{"formula": "the first intermediate in the aqueous cleavage of the Si-N bond of Si(OH)2F-NHSiH3 (a cluster model of silicon nitride) by F⁻ with NH4⁺", "case": "3 further explicit waters, etchant at 1 mol/L, its parts already together, associative path; at this point: adduct", "xc": "ωB97M-V/SMD//B3LYP-D4", "Wiberg bond order between the central Si and the leaving N": 0.70, "partial charge on the central Si from IAO population analysis [e]": 1.90, "IAO atomic charge on the departing N atom [e]": -1.18}
{"formula": "aqueous-phase TS2 for Si-N bond dissociation of the silicon nitride cluster Si(NHSiH3)(NH2)2-NH2 by OH⁻ accompanied by N(CH3)4⁺", "case": "3 further explicit waters, etchant at 1 mol/L, its parts already together, associative path; at this point: H transfer", "xc": "ωB97M-V/SMD//B3LYP-D4", "Wiberg bond order between the central Si and the leaving N": 0.72, "partial charge on the central Si from IAO population analysis [e]": 1.70, "IAO atomic charge on the departing N atom [e]": -1.00}
{"formula": "first intermediate in the aqueous cleavage of the Si-N bond of Si(OSiH3)3-NHSiH3 (a cluster model of silicon oxynitride) by H2F3⁻", "case": "3 further explicit waters, etchant at 1 mol/L, associative path; at this point: adduct", "xc": "ωB97M-V/SMD//B3LYP-D4", "Wiberg bond order between the central Si and the leaving N": 0.71, "partial charge on the central Si from IAO population analysis [e]": 1.84, "IAO atomic charge on the departing N atom [e]": -1.16, "Si–F Wiberg index for the newly created bond": 0.42}
{"formula": "the second intermediate in the aqueous cleavage of the Si-N bond of Si(OSiH3)3-NHSiH3 (a cluster model of silicon oxynitride) by HF2⁻ with NH4⁺", "case": "3 further explicit waters, etchant at 1 mol/L, its parts already together, associative path; at this point: adduct", "xc": "ωB97M-V/SMD//B3LYP-D4", "Wiberg bond order between the central Si and the leaving N": 0.44, "partial charge on the central Si from IAO population analysis [e]": 1.88, "IAO atomic charge on the departing N atom [e]": -0.94, "Si–F Wiberg index for the newly created bond": 0.48}